DFT results

α-Al2O3 (R-3c), Ca on Al's site next to Ge on Al's site, charge +2, spin 1, about C1 symmetry, nucleus: Al with 6 O at 1.80 to 2.19 Å, 2.19 Å from the atom with the most spin by HSE06 (remark: the isotropic part lacks core polarization) -> smallest-magnitude principal component of A(²⁷Al) -10.9 MHz, intermediate-magnitude principal value of the ²⁷Al hyperfine tensor -11.5 MHz, ²⁷Al principal hyperfine constant Aii (largest in magnitude) -11.9 MHz